Simulation summary

At the r²SCAN-D4//ωB97X-D3(BJ) level, the gas-phase protolysis Rh(C2H4)2(acac) + CH3OH → Rh(C2H4)2(CH3O) + Hacac (Hacac: acetylacetone (enol), acac: acetylacetonate) (remark: the same calculation in ωB97M-V missed its lab check on transition metals' reaction enthalpies) shows a 298 K reaction enthalpy of 123.7 kJ mol⁻¹.